First-principles data

Compound	System	Method	Remark	Initial-state O 1s binding-energy shift (relative to its element's mean in the defect-free film) [eV]	Initial-state O 1s binding-energy shift (relative to the same atom without the defect) [eV]
amorphous InGaZnO<sub>4</sub>	O atom (bonded to 2 In and 1 Ga; 2.95 Å from the defect) at interstitial H (charge -1; as a hydroxyl; nearest metals Ga at 2.4 Å, Zn at 2.7 Å, In at 2.7 Å, Ga at 2.9 Å and Ga at 3.0 Å)	r2SCAN	not checked against measurements; a learned potential made the glass; metals trap two of the electrons, and in HSE06 such forms are almost never as stable as charge +1; includes a lasting rearrangement of the glass; without the cell's charged background, about 0.2 eV higher per unit of positive charge; with the core hole its sign may differ	-0.41	0.17